First-principles data

Compound & Symmetry & Case & Theory & Result \\
\hline
cubic RuTm & Pm-3m & - & r²SCAN & volume 18.4 Å3/atom \\
cubic RhFe$_6$NiSr$_8$O$_{24}$ & Pm-3m & - & r²SCAN & volume 11.3 Å3/atom \\
orthorhombic RuK$_4$Sb$_3$F$_{24}$(1 1 2) surface & Pmmm & - & r²SCAN & ionization potential 8.69 eV \\
orthorhombic W$_2$Ti$_{13}$O$_{32}$ & Fmmm & - & r²SCAN+rVV10 & volumetric mass density 4.98 g/cm^3; cohesive energy per atom 6.83 eV atom⁻¹ \\
triclinic Ga$_4$MgLi$_2$Te$_8$(1 0 0) surface & P1 & - & r²SCAN & E$_{surf}$ 0.33 J/m2 \\
orthorhombic TcY$_3$O$_7$ & C222$_1$ & - & r²SCAN & volumetric mass density 5.48 g/cm^3; E$_{compound}$ − E$_{competing}$ phases 11 meV per atom; cohesive energy per atom 6.68 eV atom⁻¹ \\
orthorhombic Ti$_{12}$Si$_{17}$As$_7$ & Amm2 & - & r²SCAN & shear modulus 107 GPa; Young's modulus of elasticity 254 GPa \\
SiAsSe & Pnna & - & HSE06+D3 & theoretical bandgap 2.61 eV \\
Ba20Ca20Mg19Si3P38 & Cm & - & LAK & net magnetic moment μ 0.00 μB per atom \\
orthorhombic YCsSiS$_4$ & P2$_1$2$_1$2$_1$ & - & r²SCAN & net magnetic moment μ 0.00 μB per atom \\
Mg2Zn7Sn2TeO16 & C2221 & - & r²SCAN & shear modulus 65 GPa; Young's modulus of elasticity 172 GPa \\
Sn3MoTe3O2F16 & C2 & - & r²SCAN+rVV10 & bulk elastic modulus 24 GPa \\
rhombohedral Al$_2$InScO$_6$ & R3 & - & a fit to the RPA's screening (on r²SCAN's bands) & screening parameter μ 1.49 Å⁻¹ \\
trigonal Be$_2$ZrC$_2$ & P-3m1 & - & a learned potential, on a structure that the potential relaxed and DFT didn't & MLIP-relaxed volume (no DFT relaxation) 9.31 Å3/atom; formation energy from a machine-learning potential on its own relaxed structure without DFT relaxation -0.540 eV atom⁻¹; machine-learned force field energy above the hull of competing phases (MLFF-optimised geometry, not optimised by DFT) 83 meV per atom \\
K3Na3Bi7Te14 & R-3 & (11-23) surface & r²SCAN+rVV10 & E$_{surf}$ 0.34 J/m2 \\
scheelite-type HfSiO4 & I41/a & interstitial Ne & r²SCAN, against HSE06's band edges & E$_A$ − E$_V$ 6.17 eV; trap depth of the deepest defect level, relative to the nearest band edge 0.56 eV \\
MgHf3N4 & Pm-3m & face: (5 1 1) & r²SCAN & average surface energy γ$_{avg}$ of the Wulff particle 1.61 J/m2; largest {hkl} Wulff area fraction 100 %; Wulff shape flatness 1; elongation of the Wulff polyhedron 1; sphericity (Wulff construction) 0.81; formation energy at a particle size of 5 nm -1.657 eV atom⁻¹ \\
Hg4CdTe5 & P21 & - & r²SCAN+rVV10 & average surface energy γ$_{avg}$ of the Wulff particle 0.14 J/m2; largest {hkl} Wulff area fraction 52 %; Wulff shape flatness 1.95 \\
tetragonal Co$_2$Fe$_2$BAs$_2$ & I4/m & - & r²SCAN & maximum local moment m$_{max}$ 2.41 μ_B; μ_0M_s 0.00 T; unsigned degree of spin polarisation at E$_F$ 0.00 %; min(E$_{non}$-FM) − E$_{FM}$ -24.6 meV per magnetic atom \\
orthorhombic SnAu$_2$BaSe$_4$ & C222$_1$ & - & r²SCAN & shear modulus 12 GPa; Young's modulus of elasticity 31 GPa \\
orthorhombic HfTl$_2$O$_3$ & Cmcm & - & r²SCAN & volumetric mass density 9.41 g/cm^3; E$_{compound}$ − E$_{competing}$ phases 93 meV per atom; cohesive energy per atom 5.32 eV atom⁻¹ \\
C49 HfSi2 & Cmcm & - & r²SCAN & average surface energy γ$_{avg}$ of the Wulff particle 1.57 J/m2; largest {hkl} Wulff area fraction 28 %; Wulff shape flatness 1.19; elongation of the Wulff polyhedron 1.02; sphericity (Wulff construction) 0.95; formation energy at a particle size of 5 nm -0.360 eV atom⁻¹ \\
orthorhombic In$_2$Sc$_3$NaSe$_6$ & Cmcm & - & r²SCAN & shear modulus 26 GPa; Young's modulus of elasticity 65 GPa \\
monoclinic Sn$_4$HfMg$_3$I$_{18}$ & C2 & - & HSE & net magnetic moment μ 0.00 μB per atom \\
LiSAF (LiSAF) & - & ion: Mn2+, site: Sr & r²SCAN+U, scaled to measurement & Mn²⁺ emission energy (r2SCAN+U) 2.44 eV \\
tetragonal Al$_2$SrLi$_2$O$_2$N$_2$ & P4$_2$/m & - & r²SCAN+rVV10 & volumetric mass density 3.60 g/cm^3; E$_{compound}$ − E$_{competing}$ phases 10 meV per atom; cohesive energy per atom 5.19 eV atom⁻¹ \\
tetragonal Ga$_2$Cu$_2$Ca(0 0 1) surface & I4/mmm & - & r²SCAN & E$_{surf}$ 1.04 J/m2 \\
cubic Fe$_{16}$ZrHf$_3$Sc$_4$ & P-43m & - & r²SCAN & formation energy from the elements -0.22 eV atom⁻¹ \\
hexagonal GeW$_2$AsSe$_4$ & P-6 & - & the study of doping limits (r²SCAN+rVV10, against HSE06's band edges) & lowest Fermi level attainable by p-type doping, referenced to the VBM -0.50 eV; n-type Fermi-level limit below E$_C$ -0.06 eV \\
hexagonal RePtN$_2$(21-30) surface & P6$_3$/mmc & - & GGA-PBEsol & E$_{surf}$ 2.79 J/m2 \\
monoclinic Mg$_4$CuO$_5$ & C2/m & - & r²SCAN+U & formation energy from the elements -2.57 eV atom⁻¹ \\
orthorhombic K$_2$SiO$_3$ (potassium metasilicate) & Cmcm & - & r²SCAN & theoretical bandgap 4.51 eV \\